Computed values

Compound; System; Functional; Remark; Result
antipolar o-ZrO₂ (Pbca) with 9.38% of cation sites occupied by Sc and 9.38% by V; fully relaxed Zr₂₆Sc₃V₃O₆₄ supercell, one special quasi-random structure; r2SCAN+rVV10; -; "effective CN of Sc 6.7; mean bond distance of Sc to its bonded neighbours 2.158 Å; effective CN of Zr 6.8; mean bond distance of Zr to its bonded neighbours 2.141 Å; effective CN of V 5.0; mean bond distance of V to its bonded neighbours 1.890 Å"
the aqueous cleavage of the Si-N bond of Si(NH2)2(OH)-NHSiH3 (a cluster model of silicon nitride) by HF; no further explicit waters, etchant at 1 mol/L, associative path; PBE0-D3(BJ)/SMD//B3LYP-D4; "this method missed its lab check; probably overstates the barrier, as another protonated group would leave first; ωB97M-V's Si-N barriers are far below those from measured etch rates"; "maximum Gibbs energy rise from the reactants or any minimum to a later transition state at 25 °C 106.3 kJ/mol; log10 k (Eyring, per bond, k in s⁻¹, 25 °C, 1 M etchant) -5.8"
GaSb (F-43m) with Ge on 6.25% of the Ga sites (1.1×10²¹ cm⁻³); periodic array of neutral dopants, at the undoped r2SCAN+rVV10 lattice, no spin-orbit coupling; r2SCAN; the same calculation in HSE06 missed its lab check; calculated band gap change of the undoped host at the same electron concentration in a jellium background 0.000 eV
perovskite BaTiO₃ where K substitutes for 4 Ba and Nb substitutes for 4 Ti, per 8 formula units; SQS (one configuration), zero-stress relaxation, monoclinic Cc, pseudocubic a ≤ b ≤ c, single domain at 0 K, constant strain (clamped); PBEsol; "the same calculation in r2SCAN+rVV10 missed its lab check; the cell is polar, so this may be a frozen ferroelectric's response"; "effective dielectric constant along the c axis over a ±1 MV/cm field range 111; ΔPc at 1 MV/cm (E ∥ c, stiffer sense) 7.35 μC/cm2; capacitive energy density on charging to 1 MV/cm along +c or −c, whichever is dielectrically stiffer 3.02 J/cm³; ΔPc at 1 MV/cm (E ∥ c, softer sense) 12.13 μC/cm2; energy stored per unit volume at 1 MV/cm with the field along c in the more easily polarised sense 5.14 J/cm³"
interstitial Mo in amorphous As₂Se₃; mean of per-cell minimum-energy sites; DD-PBE0 on r2SCAN geometries; "not checked against measurements; a learned potential made the glass; the guest binds to a flaw of the glass in some cells; inside a band"; "(5+/4+) charge transition level above the VBM -0.26 eV; (4+/2+) charge transition level above the VBM -0.04 eV"
aqueous Al-N scission with HF₂⁻ as the etching species (AlCl₂(H₂O)-NHAl(OH)₂(H₂O) cluster for AlN); 3 extra explicit H2O, [etchant] = 1 M, incoming ligand coordinates to the metal first; PBE0-D3(BJ)/SMD//B3LYP-D4; "this method missed its lab check; the metal has fewer neighbors than in many solids, so may react far more easily than its film; the metal may hold too few waters; ωB97M-V's barriers on metals are below measured ones; forms with a further bridge, which can be much lower, were left out"; "maximum Gibbs energy rise from the reactants or any minimum to a later transition state at 25 °C 63.9 kJ/mol; log10 k (Eyring, per bond, k in s⁻¹, 25 °C, 1 M etchant) 1.6"
bare cubic TaN(100), distorted; "surface Ta atom (bonded to 5 N, and to Cl of the adsorbate; 0.5 Å below the adsorbate-free surface's top heavy atom; one of 3 alike) beside reacted PCl3 (split into P (on N and Ta) and 3 × Cl (on Ta)), coverage 0.65 per nm²"; RPBE ΔSCF on r2SCAN+rVV10 geometries; "its lab check passed, but had no case like this; the thin slab distorts; the surface is metastable, as it has a lower form; the slab is probably too thin, so it may be 0.4 eV off; other products may be lower"; XPS chemical shift of Ta 4f7/2 from the substrate component 0.05 eV
alpha-alumina; C-Y pair (C_O–Y_Al), charge +3, spin 1/2, about C1 symmetry, nucleus: O with 3 Al at 1.81 to 1.92 Å and 1 Y at 2.48 Å, 2.6 Å from the atom with the most spin; HSE06; -; spin-up minus spin-down p occupation in the atom's PAW sphere 0.016 electrons
amorphous SiO2 with 4.1 F per nm²; etch step (*O)3SiF + CH3F(g) → (*O)2SiF2 + *OCH3 (CH3F breaking the Si-O back bond), at the Si that starts bonded to F at 1.56, O at 1.61, O at 1.62 and O at 1.64 Å, whose 1.61 Å bond breaks, 1.45 nm² cell; HSE06-D3(BJ)//r2SCAN+rVV10; "not checked against measurements; one patch of a glass that a learned potential made; one site of one small amorphous model; other bonds change too; the surface is metastable, as it has a lower form"; reaction energy from separated reactants to product 0.73 eV
gas-phase formation of Si(CH₂CH₃)₄ and Zn(C₂H₅)(CH₃) from Si(CH₂CH₃)₃(CH₃) and Zn(C₂H₅)₂ via ligand exchange; -; ωB97X-D3(BJ); -; "entropy of activation at 298 K and 1 bar (singlet pathway, from separated reactants) -224.6 J/(mol K); zero-point vibrational energy contribution to the enthalpy of activation from separated reactants along the singlet path 7.0 kJ/mol"
tetragonal perovskite barium titanate; Mn incorporated on the Ti sublattice; HSE06; "the perfect host is probably unstable at 0 K; less sure for a partly filled d or f shell; the host's gap is unsure; this method missed its lab check"; "(+/0) charge transition level above the VBM 0.36 eV; (+/0) charge transition level below the CBM 2.99 eV; (0/-) charge transition level above the VBM 1.50 eV; (0/-) charge transition level below the CBM 1.85 eV; (-/2-) charge transition level above the VBM 2.02 eV; (-/2-) charge transition level below the CBM 1.32 eV"
MeOH adsorbed on fluorinated wurtzite ZnO(0001), with 5.6 bridging F per nm²; undissociated, 0.92 molecules/nm²; rev-vdW-DF2//r2SCAN+rVV10; "not checked against measurements; the slab has an unscreened polarization field; a bond of the surface opens"; adsorption energy, defined as E(adsorbate/surface) − E(surface) − E(free adsorbate) -1.13 eV